Calculated properties

crystal; space group; system; experiment; method; remark; CBM effective mass [m_e]
Y2ScInN4; Cmmm; -; -; DFT-r2SCAN; -; 0.31
C₄H₄Br₂HgN₂; C2/c, No. 15; -; -; GLLB-SC; doubtful; 0.75
Pb₂CdSnTe₄; R3m, No. 160; -; -; DFT-r2SCAN; -; 0.17
MgZrN₂; P3m1, No. 156; -; -; BLYP; -; 0.88
corundum-type diindium trisulfide; -; +3.6% [112̄0]/[11̄00] shear strain; -; DFT-PBEsol; -; 0.08
NaAg2TlSe2; P-3m1; -; -; DFT-HSE06; -; 0.09
halite (common salt); -; -; -; DFT-PBEsol; -; 0.39
C₁₃H₁₀N₄O₅; C2, No. 5; -1.5% equibiaxial strain in (010); -; rVV10; doubtful; 3.68
As₂S₂Se; R3̄m, No. 166; +1.5% biaxial strain parallel to (0001), zero out-of-plane strain; -; rev-vdW-DF2; -; 0.16
AuInGeSe4; I-4; -; -; DFT-r2SCAN; -; 0.11
C6H2B2Cl2Te4; P-1; at 2 GPa; -; HSE06+D3; -; 0.66
LiCdCl₃; Cmc2₁, No. 36; -; -; HSE06+D3(BJ); -; 0.45
K2SrTa2O7; I4/mmm; -; -; DFT-HSE06; -; 0.44
cadmium diarsenide (CdAs₂); Pna2₁, No. 33; -; CdAs2 (I4122): electron mass 0.2 m_e; DFT-r2SCAN; -; 0.18
beta-quartz germanium(IV) oxide; -; -; -; TASK; -; 0.42
cubic CaSiO3 perovskite; Pm-3m; -1.5% uniaxial strain along [001]; -; DFT-HSE06; -; 0.38
aluminum(III) oxide (Al₂O₃); Pbcn, No. 60; -; -; DFT-r2SCAN; -; 0.38
BaIn₂O₄; R3̄m, No. 166; constrained to the BaBi₂O₄ lattice; -; rev-vdW-DF2; -; 0.32
antimony(V) chloride (SbCl₅); P2₁/c, No. 14; -; -; optPBE-vdW; -; 0.94
Mg₂Zn₃Se₅; Imm2, No. 44; -; -; DFT-PBEsol; -; 0.13
BAlN₂; Pca2₁, No. 29; +1.5% equibiaxial strain in (001); -; TPSS; -; 0.67
C5H5ClIAs; P21/m; -; -; PBEsol+D3(BJ); doubtful; 2.06
SeOH2; Pca21; at 3 GPa; -; HSE06+D3; -; 0.39
Cs₂Ca₂AsSb; P4mm, No. 99; -; -; PBEsol+D3(BJ)+U+SOC; -; 0.22
MnZnGa4O8; F-43m; +2% biaxial strain in the (111) plane; -; DFT-r2SCAN; -; 0.25
Al₇PAs₂Sb₄; R3m, No. 160; under an applied pressure of 4 GPa; -; DFT-PBEsol; doubtful; 0.34
CaO; Pm-3m; at 2 GPa; CaO (phase not stated) at ambient pressure: electron mass 0.5 m_e (700 K, Hall mobility); DFT-PBEsol; -; 0.57
Cd₂Be₃S₃Se₂; Imm2, No. 44; -; -; DFT-PBEsol; -; 0.21
C₁₆H₆Cl₂N₄; P2₁/c, No. 14; under an applied pressure of 1 GPa; -; DFT (LDA); -; 1.72
InLiO2; P63/mmc; -; -; AM05; -; 0.32
yttrium disulfide (YS₂); C2/m, No. 12; -; -; DFT-PBEsol; -; 0.40
MgHgZn₂O₄; I4̄2m, No. 121; -; -; DFT-HSE06; -; 0.24